Crystal	Symmetry	Functional	Onset of strong absorption (10 per μm) [eV]	Reflectance at 589 nm [%]	Refractive index at 589 nm	Extinction coefficient at 589 nm	Refractive index at 193 nm	Extinction coefficient at 193 nm
M'-LuTaO4	P2/c	r2SCAN meta-GGA	5.077	14.07	2.200	0.000	2.494	0.954